First-principles data

Calculations on diffusion of aluminum in bulk copper with r2SCAN+rVV10 (remark: the same calculation in r2SCAN missed its lab check) yield an E_m(Al_Cu–V_Cu) of 0.79 eV.